First-principles data

Within rev-vdW-DF2, solid Cu(C7H10)(C5F7O2) (C7H10 has SMILES C=C(C)C#CCC, C5F7O2 has SMILES O=C(C(F)=C([O-])C(F)(F)F)C(F)(F)F) (molecular solid crystallizing in P21/c, primitive cell containing 4 formula units) is found to have an average copper–oxygen bond length of 1.953 Å, an average copper–carbon bond length of 1.950 Å, a minimum intermolecular F–H distance of 2.33 Å, a minimum intermolecular F–C distance of 3.13 Å, a min. intermol. C-C dist. of 3.44 Å and a min. intermol. Cu-Cu dist. of 3.85 Å.
Cu$_{4}$(C$_{3}$H$_{9}$O$_{3}$P)$_{4}$(O$_{2}$CCF$_{3}$)$_{4}$ (solid, SMILES for C$_{3}$H$_{9}$O$_{3}$P: COP(OC)OC) (crystalline molecular solid, P$\bar{1}$, 2 formula units per primitive unit cell, crystallographic disorder removed in the model) was studied in rev-vdW-DF2, where its average copper–oxygen bond length equals 2.073 Å, its average copper–phosphorus bond length equals 2.133 Å, its minimum intermolecular F–C distance equals 2.98 Å, its minimum intermolecular F–H distance equals 2.42 Å, its minimum intermolecular O–H distance equals 2.49 Å and its minimum intermolecular Cu–F distance equals 3.46 Å.